| formula | symmetry | system | method | remark | result | experiment |
|---|---|---|---|---|---|---|
| GaCd<sub>2</sub>NaSe<sub>4</sub> | No. 31 | - | DFT-PBEsol | - | mean electron effective mass 0.12 electron masses | - |
| Co2NiAl3 | P4/mmm | - | PET-OMat-S (machine-learned potential) | - | volume 11.8 Å³ per atom | - |
| InAuZr | No. 216 | - | MS0 | - | formation energy -0.73 eV per atom | - |
| CdAg<sub>2</sub>GeS<sub>4</sub> | No. 121 | uniaxial [100] strain of -1% | DFT-HSE06 | - | computed smallest direct gap 1.659 eV; energy relative to the unstrained cell 0.227 meV/atom; uniaxial stress, positive in tension -0.311 GPa | unstrained CdAg2GeS4 (orthorhombic, Pna2_1, Pna21): band gap 2.32 eV |
| MoBaN<sub>2</sub> | No. 129 | - | PET-MAD-S 1.6 (machine-learned potential) | - | formation energy -0.76 eV per atom | - |
| RhMoV<sub>6</sub> | No. 65 | - | r2SCAN-L | - | formation energy -0.20 eV per atom | - |
| Pb<sub>4</sub>SSe<sub>2</sub>Te | No. 123 | (001) in-plane biaxial strain of -0.5% | GFN1-xTB (tight binding) | - | energy relative to the unstrained cell 1.255 meV/atom; mean in-plane stress, positive in tension -1.507 GPa | - |
| rhombohedral TiBaO<sub>3</sub> | No. 160 | uniaxial [11-20] strain of +0.5% | DFT-r2SCAN | - | computed smallest direct gap 3.050 eV | unstrained TiBaO3 (tetragonal, P4mm): smallest direct gap 3.05 eV (single crystal, 298 K, from k^2 extrapolation, optical absorption edge) |
| Cr6O | P-31m | - | DFT-PBEsol | without LO-TO splitting | highest zone-center phonon frequency 584 cm⁻¹ | - |
| Ba<sub>3</sub>Se<sub>2</sub>Te | No. 164 | - | GLLB-SC | - | computed band gap 3.49 eV | - |
| Cu<sub>4</sub>Ti<sub>3</sub> | No. 139 | (001) in-plane biaxial strain of -1% | PET-OMat-S (machine-learned potential) | - | lowest optical phonon at the zone centre (negative if imaginary) 112.4 cm⁻¹ | - |
| Sr<sub>3</sub>Ra<sub>3</sub>Te<sub>2</sub>O<sub>4</sub> | No. 2 | - | LC-ωPBE | - | computed smallest direct gap 7.178 eV | - |
| AlAgSe<sub>2</sub> | No. 156 | uniaxial [1-100] strain of +0.75% | revTPSS | - | energy relative to the unstrained cell 0.276 meV/atom; uniaxial stress, positive in tension 0.570 GPa | - |
| PbSe2 | I4/mcm | +1.5% uniaxial strain along [100] | optB88-vdW | without LO-TO splitting | highest zone-center phonon frequency 246 cm⁻¹ | - |
| Na2CdSnBr6 | R3 | - | DFT-PBEsol | - | elastic constant C13 20.09 GPa; elastic constant C33 33.77 GPa; elastic constant C44 9.82 GPa; Poisson's ratio (Hill average) 0.354; longitudinal speed of sound in a polycrystal 2.891 km/s; transverse speed of sound in a polycrystal 1.373 km/s | - |
| wolframite-type NbScO<sub>4</sub> | - | - | DFT-HSE06 | - | formation energy -3.23 eV per atom | - |
| MgZr3C | Pm-3m | - | BLYP | doubtful: it includes the strain energy of another functional's geometry | formation energy -0.42 eV per atom | - |
| Tl<sub>4</sub>SiGe<sub>3</sub>P<sub>4</sub> | No. 8 | - | DFT-HSE06 | - | computed band gap 0.00 eV | - |
| Ga<sub>2</sub>Mg<sub>4</sub>BaSi | No. 123 | - | vdW-DF3-opt1 | - | density of states within about 0.2 eV of the Fermi level 0.342 states/eV per atom | - |
| Mo8Si3Ge | P422 | - | DFT-HSE06 | - | formation energy -0.20 eV per atom | - |
| Ag<sub>3</sub>CoLa<sub>2</sub>Si<sub>4</sub> | No. 21 | - | PBEsol+DMFT | not the ground state | largest lasting moment of a d shell in the paramagnet 0.907 μB; largest instantaneous moment of a d shell 1.565 μB; mass enhancement of the quasiparticles 2.402 | - |
| Pb<sub>2</sub>PtCaO<sub>6</sub> | No. 65 | - | LAK | doubtful: the average over energy may be far from the value at the Fermi level itself, and can even change the other way | density of states within about 0.2 eV of the Fermi level 0.188 states/eV per atom | - |
| FeCo4Zn3 | P4/mmm | - | DFT-r2SCAN | doubtful; without LO-TO splitting | highest zone-center phonon frequency 293 cm⁻¹ | - |
| PdKO<sub>6</sub>Br | No. 149 | - | DFT-PBEsol | - | volume 14.5 Å³ per atom | - |